First-principles data

Ru5MnSc2B2 in P4/mbm, 99Ru Mössbauer spectrum
functional: DFT-r2SCAN
average isomer shift relative to Ru metal: -0.13 mm/s

VAgNaBr6 in C2
functional: r2SCAN+U+rVV10
m*h (∥ [10−1]): 1.5 m_0
mh* (∥ b): 1.9 m_0
hole effective mass along a direction 5° from [101]: 2.2 m_0

Zn4Au2Pt in Cmmm
functional: DFT-r2SCAN
nearest-neighbour Au–Zn distance: 2.61 Å
nearest-neighbour Pt–Zn distance: 2.65 Å

Ni2Ca3Si7 in Cmmm
functional: DFT-r2SCAN
worst-axis ρ0λ: 33.4 ×10⁻¹⁶ Ω m²

Mg2Zr2Rh3 in R-3m
functional: DFT-r2SCAN
reflectivity at 450 nm: 40 %
reflectivity at 550 nm: 52 %
reflectivity at 633 nm: 52 %
reflectivity at 650 nm: 52 %

Ru2Ni15Y2 in R-3m
functional: DFT-r2SCAN
plasma frequency: 2.82 eV
RMS Fermi velocity: 2.00 ×10⁵ m/s
figure of merit ρ0λ: 15.6 ×10⁻¹⁶ Ω m²
lowest free-carrier plasma energy: 2.66 eV
ωp,max: 3.12 eV
product of resistivity and electron mean free path along the most favourable axis: 13.7 ×10⁻¹⁶ Ω m²

Sc3GeN2 in P6_3/mmc
functional: DFT-r2SCAN
mean atomic volume: 14.0 Å³ per atom

Li3NdHo2Te6 in C2/m
functional: r2SCAN+rVV10
E_f: -1.52 eV atom⁻¹

SnRhTcTi in F-43m
functional: DFT-r2SCAN
density of states at the Fermi level with spin-orbit coupling: 0.03 per eV per atom

C5H9N2O8Tb in C2221
functional: r2SCAN+rVV10
average Bader volume of N: 17.5 Å3
average Bader volume of H: 4.6 Å3
average Bader volume of Tb: 13.3 Å3
average Bader volume of C: 6.5 Å3
average Bader volume of O: 15.4 Å3

In4Pd2Dy5 in Pbam
functional: DFT-r2SCAN
nearest-neighbour Dy–Pd distance: 2.83 Å
nearest-neighbour Pd–In distance: 2.93 Å
nearest-neighbour Dy–In distance: 3.20 Å

trigonal Bi2Pt in P31m
functional: r2SCAN+rVV10
real relative permittivity (n² − k²) at 633 nm: -2.8
imaginary part of the dielectric function at 633 nm: 33

HgMgO2 in C2/c
functional: DFT-r2SCAN
46 component of the elastic stiffness tensor in Voigt notation: -1.6 GPa

Na2Ni(C5O5)2·6H2O in P-1
functional: r2SCAN+U+rVV10
hull distance: 163 meV/atom
calculated density: 2.03 g/cm^3

ludwigite Ni2MnO5B
functional: r2SCAN+U
nearest-neighbour B–O distance: 1.37 Å
nearest-neighbour Mn–O distance: 1.92 Å
nearest-neighbour Ni–O distance: 1.99 Å

Nb4BC2 in Cmcm
functional: DFT-r2SCAN
interband contribution to ε2 at 3 eV: 15
interband contribution to ε2 at 5 eV: 13